{"compound": "ordered NbWAs₁.₅P₂.₅", "space_group": "Cm, #8", "system": "+2% uniaxial strain along [010], other dimensions held", "method": "r2SCAN", "mean nearest-neighbor separation [Å]": 2.492, "shortest W–X distance (X in the first shell) [Å]": 2.504, "longest W–neighbour distance in the first coordination sphere [Å]": 2.960}
{"compound": "YLuAl₂O₆", "space_group": "I4̄2m, #121", "method": "PBE", "atomic volume [Å³ per atom]": 10.1}
{"compound": "ordered Ge₀.₂₅Si₀.₇₅O₂", "space_group": "C2, #5", "system": "at 8 GPa", "method": "PBEsol", "cell parameter a [Å]": 6.561, "lattice parameter b [Å]": 6.530, "unit cell dimension c [Å]": 6.288, "density [g/cm^3]": 3.512, "mean nearest-neighbor separation [Å]": 1.629, "shortest Si–X distance (X in the first shell) [Å]": 1.614}
{"compound": "HfZr₂CN₂", "space_group": "C2, #5", "method": "PBEsol", "near-Fermi-level density of states (DOS, window half-width ≈ 0.4 eV) [states/eV per atom]": 0.276}
{"compound": "CdSn₃S₄", "space_group": "P4mm, #99", "method": "LDA", "remark": "doubtful", "near-Fermi-level density of states (DOS, window half-width ≈ 0.2 eV) [states/eV per atom]": 0.180}
{"compound": "tantalum disilicide", "space_group": "Fddd, #70", "method": "r2SCAN", "density [g/cm^3]": 8.991, "mean nearest-neighbor separation [Å]": 2.530, "cell parameter a [Å]": 4.769, "lattice parameter b [Å]": 8.541, "unit cell dimension c [Å]": 8.601, "⟨d⟩ from the Ta site to its 10 NNs [Å]": 2.723, "lab value": "TaSi2 (hexagonal, P6222): density = 9.14 g/cm³ (theoretical density)"}
{"compound": "ordered PbS₀.₅Se₀.₅", "space_group": "P2/m, #10", "system": "+1% biaxial strain in the (010) plane", "method": "PET-MAD-S 1.6 (machine-learned potential)", "remark": "without LO-TO splitting", "highest phonon wavenumber at q = 0 (without LO–TO splitting) [cm⁻¹]": 200}
{"compound": "LiMg", "space_group": "P6̄m2, #187", "system": "on the lattice of LiCd", "method": "PBE+D3(BJ)", "theoretical band gap [eV]": 0.00}
{"compound": "VPtTe4", "space_group": "C2/m", "system": "-2.25% uniaxial strain along [001], other dimensions held", "method": "PBE+D3(BJ)", "near-Fermi-level density of states (DOS, window half-width ≈ 0.2 eV) [states/eV per atom]": 0.557, "spin polarization around the Fermi energy [%]": 42.01, "maximum local spin moment [μB]": 1.430, "strain energy per atom [meV per atom]": 4.366, "longitudinal stress in uniaxial tension (+) or compression (−) [GPa]": -2.421}
{"compound": "CoNi₂AgAl₄", "space_group": "Pmmm, #47", "method": "SCAN", "total magnetic moment per atom [Bohr magnetons per atom]": 0.14}
{"compound": "MnFe₂Pd", "space_group": "P6̄m2, #187", "method": "MACE-MPA-0 (machine-learned potential)", "G_Hill [GPa]": 47.97, "Young's modulus (Voigt–Reuss–Hill average) [GPa]": 128.1, "elastic constant C11 [GPa]": 201.8, "elastic constant C12 [GPa]": 119.6, "elastic constant C13 [GPa]": 62.00, "elastic constant C33 [GPa]": 274.3}
{"compound": "W₂MoCrN₄", "space_group": "P3m1, #156", "method": "revTPSS", "remark": "doubtful: it includes the strain energy of another functional's geometry", "heat of formation [eV per atom]": -0.37}
{"compound": "Fe₃Co₂Ni", "space_group": "P4/mmm, #123", "method": "r2SCAN", "near-Fermi-level density of states (DOS, window half-width ≈ 0.2 eV) [states/eV per atom]": 0.802, "spin polarization around the Fermi energy [%]": -66.28, "maximum local spin moment [μB]": 3.002}
{"compound": "ordered Sn₀.₅Si₀.₅O₂", "space_group": "P2₁, #4", "method": "PBE", "atomic volume [Å³ per atom]": 16.7}
{"compound": "Mg₂Cu", "space_group": "Fddd, #70", "method": "PBEsol", "near-Fermi-level density of states (DOS, window half-width ≈ 0.4 eV) [states/eV per atom]": 0.335}
{"compound": "GeSi₂N₄", "space_group": "P2₁/m, #11", "system": "at 15 GPa", "method": "HSE06@PBE", "theoretical band gap [eV]": 5.76}
{"compound": "BaMnSb₂", "space_group": "I4/mmm, #139", "system": "at 4 GPa", "method": "HSEsol", "total magnetic moment per atom [Bohr magnetons per atom]": 0.00}
{"compound": "Ba3HfPb2O9", "space_group": "P4/mmm", "method": "r2SCAN", "density [g/cm^3]": 8.295, "mean nearest-neighbor separation [Å]": 2.282, "cell parameter a [Å]": 4.248, "unit cell dimension c [Å]": 12.74, "⟨d⟩ from the Pb site to its 4 NNs [Å]": 2.124}
{"compound": "Ni₃Pd", "space_group": "Fm3̄m, #225", "system": "at 2.5 GPa", "method": "LDA", "near-Fermi-level density of states (DOS, window half-width ≈ 0.2 eV) [states/eV per atom]": 1.842, "mean Fermi speed [10⁵ m/s]": 2.142, "spin polarization around the Fermi energy [%]": -50.45, "maximum local spin moment [μB]": 0.567}
{"compound": "La₂ScAlO₆", "space_group": "I4/m, #87", "system": "+1.6% biaxial strain in the (001) plane", "method": "PBEsol", "lattice strain Δd/d0 of the (001) planes [%]": -0.968}
{"compound": "perovskite-type YRh3B", "space_group": "Pm-3m", "system": "+1.5% biaxial strain in the (110) plane", "method": "r2SCAN", "density [g/cm^3]": 9.137, "mean nearest-neighbor separation [Å]": 2.263, "shortest B–X distance (X in the first shell) [Å]": 2.092, "longest B–neighbour distance in the first coordination sphere [Å]": 2.121, "lattice strain Δd/d0 of the (110) planes [%]": -1.243}
{"compound": "ZIS", "system": "atomically thin sheet", "method": "TPSS", "remark": "doubtful", "E_vac − EF [eV]": 6.43}
{"compound": "BaTaAu₄Al₄", "space_group": "P4mm, #99", "method": "PET-OMat-S (machine-learned potential)", "atomic volume [Å³ per atom]": 20.2}
{"compound": "vacancy-ordered double perovskite potassium hexabromoplatinate", "space_group": "Fm3̄m, #225", "system": "-1.5% biaxial strain in the (001) plane", "method": "SevenNet-l3i5 (machine-learned potential)", "strain energy per atom [meV per atom]": 0.806, "mean biaxial stress (tension positive) [GPa]": -0.270}
{"compound": "LiBaLaTeO₆", "space_group": "F4̄3m, #216", "system": "at 16 GPa", "method": "mBJ", "remark": "doubtful", "harmonic average of the effective mass of holes over crystal directions [mₑ]": 1.488}
{"compound": "SnSi3", "space_group": "P3m1", "system": "-1.6% uniaxial strain along [11-20]", "method": "PET-OMAD-S (machine-learned potential)", "strain energy per atom [meV per atom]": 1.921, "longitudinal stress in uniaxial tension (+) or compression (−) [GPa]": -1.660}
{"compound": "2H beta-gallium selenide", "system": "at 0.5 GPa", "method": "r2SCAN+D3(BJ)", "average electron effective mass [mₑ]": 0.34, "lab value": "GaSe (hexagonal, P63/mmc) at ambient pressure: electron mass = 0.5 m_e (in the basal plane)"}
{"compound": "Ga2PAs", "space_group": "P3m1", "method": "PBEsol", "harmonic average of the effective mass of holes over crystal directions [mₑ]": 0.162}
{"compound": "monoclinic zirconium dioxide", "system": "-2.25% biaxial strain in the (010) plane, other dimensions held", "method": "PET-OMat-S (machine-learned potential)", "strain energy per atom [meV per atom]": 13.00, "mean biaxial stress (tension positive) [GPa]": -7.647}
{"compound": "Sc3AlN4", "space_group": "Cmmm", "system": "+1.6% biaxial strain in the (001) plane", "method": "PBE", "theoretical Eg^dir [eV]": 0.278}
{"compound": "PdAg", "space_group": "P6̄m2, #187", "method": "PBE", "D(EF) [states/eV per atom]": 0.513, "mean Fermi speed [10⁵ m/s]": 6.205}
{"compound": "ordered ZrSe₁.₅Te₀.₅", "space_group": "Cm, #8", "system": "-0.5% biaxial strain in the (100) plane", "method": "PBE+D3(BJ)", "atomic volume [Å³ per atom]": 25.3}